Simulation summary

[DFT-PBEsol] ordered Hg₀.₂₅Zn₀.₇₅Se₀.₂₅Te₀.₇₅ in Pmm2, orthorhombic (remark: without LO-TO splitting): highest phonon wavenumber at q = 0 (without LO–TO splitting) = 196 cm-1